DFT results

PBE+D3(BJ) gives As1 Cl1 Si1 in Ima2 (pressure: 1.5 GPa) a longest distance from Cl to its first shell of neighbours of 2.346 Å and a change in volume of -9.704 %.